First-principles data

transition-state theory on optB88-vdW//r²SCAN+rVV10 (no better than guessing on published processes) predicts that the initial uptake of RuO4 with no inhibitor on bare Ru(0001) versus hydroxylated monoclinic HfO2(-111), with 2.3 terminal OH and 2.3 bridging OH per nm² (precursor gas at 10 Pa) (remark: r2SCAN+rVV10 missed its lab check on sticking probabilities; first steps on ideal surfaces, not a film's selectivity; the limits are for a further step that takes 1 s or no time; this approach missed its lab check on selectivity; uptake on Ru(0001) may be too high; uptake on crystalline HfO2 may be too low) has a lower limit of log10 of the uptake rate on Ru(0001) over that on crystalline HfO2 (150 °C) of 3.8, a lower limit of log10 of the uptake rate on Ru(0001) over that on crystalline HfO2 (250 °C) of 4.0, a lower limit of log10 of the uptake rate on Ru(0001) over that on crystalline HfO2 (350 °C) of 4.1, a upper limit of log10 of the uptake rate on Ru(0001) over that on crystalline HfO2 (150 °C) of 9.2, a upper limit of log10 of the uptake rate on Ru(0001) over that on crystalline HfO2 (250 °C) of 10.9 and a upper limit of log10 of the uptake rate on Ru(0001) over that on crystalline HfO2 (350 °C) of 11.9.